Simulation summary

Compound; Symmetry; Case; Method; Remark; Result
silicon carbide; P63mc, hexagonal; primary C recoil, 4H stacking, struck atom on one of the non-equivalent sites with 4 Si first neighbours, 0 K cell of 192 atoms, knock-on direction [0.45 0.55 -1 0.12], tilted 26° from the vector to a bonded neighbour, C atom 3.0 Å ahead along the recoil line and 0.8 Å off it; r2SCAN molecular dynamics; "not checked against measurements; may depend on what counts as a vacant site"; TDE for Frenkel pair production (PKA or any other atom) 49.1 eV
disilicon dinitride oxide; -; primary Si recoil, sinoite-type, c < b < a setting, N_3O_1 site, 200-atom supercell, 0 K, PKA direction ~3° from [001], 12° from a nearest-neighbour bond direction, impact parameter 0.2 Å to the Si atom 4.8 Å ahead; r2SCAN molecular dynamics; this method missed its lab check in oxides; "threshold displacement energy for any permanent damage 21.6 eV; TDE for Frenkel pair production (PKA or any other atom) 21.6 eV"
indium(III) phosphide; F-43m, cubic; primary P recoil, PKA bonded to 4 In, 144-atom supercell, 0 K, recoil along [0.75 0.4 1], 54° from the direction to a bonded neighbor, impact parameter 1.4 Å relative to the P atom 3.9 Å ahead; r2SCAN molecular dynamics; "not checked against measurements; may be off, as a trajectory didn't conserve energy well"; threshold displacement energy for any permanent damage 10.4 eV
tungsten diselenide; -; primary W recoil, 2H phase, Se coordination 6, 150 atoms, 0 K, r2SCAN+rVV10 a and c, Miller-Bravais recoil direction [1 -0.71 -0.29 -0.73], 24° from the nearest bond, impact parameter 1.0 Å relative to the Se atom 2.3 Å ahead; r2SCAN molecular dynamics; not checked against measurements; "threshold displacement energy for any permanent damage 26.0 eV; TDE for Frenkel pair production (PKA or any other atom) 31.1 eV"